Computed values

r2SCAN run on Ca3RhZn2 (Pnma) finished: mean atomic volume = 25 Å^3/atom
r2SCAN run on Rb2TlErF6 (P21/c) finished: electron effective mass for density of states calculations = 2.0 m₀, electron effective density of states (Nc) at 300 K = 7.3e+19 cm⁻³, gap to the next-higher conduction band = 0.00 eV, m_h* = 1.8 m₀, density-of-states mass m_d* for holes = 3.9 m₀, valence-band effective DOS at 300 K = 1.9e+20 cm⁻³
r2SCAN run on Al6Sc5Zr (Immm, no. 71) finished: number of 3d electrons per scandium atom in filled states = 2.0, DOS-weighted average of E − E_F over occupied Sc 3d states = -1.99 eV, number of 4d electrons per zirconium atom in filled states = 3.3, DOS-weighted average of E − E_F over occupied Zr 4d states = -2.14 eV, number of 3p electrons per aluminum atom in filled states = 2.3, DOS-weighted average of E − E_F over occupied Al 3p states = -2.88 eV
r2SCAN run on Ag2AuBa (R-3m, no. 166) finished: product of resistivity and electron mean free path along the least favourable axis = 34.6 ×10⁻¹⁶ Ω m²
r²SCAN+rVV10 run on I8Li6Zn (Fm-3m, no. 225) finished: theoretical smallest direct gap = 2.54 eV, theoretical band-gap energy (incl. SOC) = 2.21 eV
r2SCAN run on Ca2LaRuO6 (P-1) finished: bulk elastic modulus = 141 GPa
r2SCAN run on Y3MgRu2 (P4/mmm) finished: mean atomic volume = 23 Å^3/atom
r²SCAN with spin–orbit coupling run on AuO2Ra (C2/m, no. 12) finished: r2SCAN E_g w/ SOC = 1.29 eV
r2SCAN run on CuIrRh (P6_3mc, no. 186) finished: Im ε_inter at ħω = 3 eV = 17, Im ε_inter at ħω = 5 eV = 5.2
r2SCAN run on F4H3Na (R-3c, no. 167) finished: number of 1s electrons per hydrogen atom in filled states = 0.3, VBM-referenced center of mass of the occupied H 1s partial DOS = -5.05 eV, number of 2p electrons per fluorine atom in filled states = 5.6, VBM-referenced center of mass of the occupied F 2p partial DOS = -1.50 eV
r2SCAN run on IrPt7 (Fm-3m, no. 225) finished: Ir–Pt nearest-neighbor distance = 2.78 Å, shortest Pt–Pt bond length = 2.78 Å
r2SCAN run on SrCaSn3 (Cmcm) finished: spectral extent of optical hyperbolicity = 0.00 eV, average imaginary part of the interband relative permittivity (800–2500 nm) = 21
r²SCAN+rVV10 run on MnSbSe2 (P2_1/m, no. 11) finished: average Bader volume of Mn = 11.2 Å^3, average Bader volume of Sb = 32.0 Å^3, average Bader volume of Se = 28.1 Å^3
r²SCAN+rVV10 run on Sc3Bi2Te (C2/m) (remark: metallic, and in good metals electrons carry most of the heat) finished: bulk/shear modulus ratio = 1.68, longitudinal speed of sound = 4.08 km/s, S-wave velocity V_S = 2.35 km/s, average acoustic velocity = 2.61 km/s, Debye temp. = 261 K, glass limit of κ_lat = 0.55 W/mK
r2SCAN run on Co2NiSb6 (P-31m, no. 162) finished: Co–Sb nearest-neighbor distance = 2.50 Å, Ni–Sb nearest-neighbor distance = 2.58 Å
r²SCAN+rVV10 run on Cl6PdRu (C2/m, no. 12) finished: energy above hull (E_hull) = 18 meV atom⁻¹, crystal binding energy relative to isolated atoms = 3.12 eV/atom, density = 3.73 g/cc
r2SCAN run on MgNiSc (Cmcm, no. 63) finished: shear modulus of elasticity = 28.8 GPa, Young's modulus = 75.2 GPa, Poisson's ratio = 0.30, density = 3.81 g/cc, bulk modulus = 63.0 GPa, universal anisotropy factor A_U = 2.6
r2SCAN run on AlCrMgS4 (Imma, no. 74) finished: electron effective mass along the b axis = 0.62 m₀, electron effective mass along a = 0.81 m₀, electron mass parallel to the c-axis = 1.9 m₀
r²SCAN+rVV10 run on Ba4S11Sb2Si (Cmc2_1, no. 36) finished: average Bader volume of Ba = 26.3 Å^3, average Bader volume of Sb = 22.7 Å^3, average Bader volume of Si = 5.4 Å^3, average Bader volume of S = 28.5 Å^3
r²SCAN+rVV10 run on Cs4Y3UTe8 (R-3m) finished: E_VBM − E_VBM(opposite spin) = 1.30 eV, opposite-spin conduction band edge above the CBM = 0.09 eV
r²SCAN+U+rVV10 run on Ba2Cl6V (P2_1/c, no. 14) finished: max. atomic-sphere spin moment m_s = 2.47 Bohr magnetons, splitting between spin-up and spin-down bands averaged over the top 1 eV of filled states = 0.001 eV, average spin splitting in the lowest 1 eV of unoccupied states = 0.018 eV, energy of the most stable non-altermagnetic spin configuration with respect to the most stable altermagnetic one = 0.1 meV per magnetic atom
r²SCAN+U+rVV10 run on CdVBr4 (C2/m) finished: V–Br nearest-neighbor distance = 2.66 Å, Cd–Br nearest-neighbor distance = 2.76 Å
r2SCAN run on HfNb2Pd9 (I4/mmm) finished: Im ε_inter at ħω = 3 eV = 29, Im ε_inter at ħω = 5 eV = 8.4
r2SCAN run on Y4Ga3Sn (Pmm2) finished: net magnetic moment μ = 0.1 μB/atom